Simulation summary

Q: What does GGA-PBE give for ordered Mg0.75Zn0.25O (space group Cmmm, no. 65) (-1.2% isotropic strain within the (001) plane)?
A: The static k value is 13.7.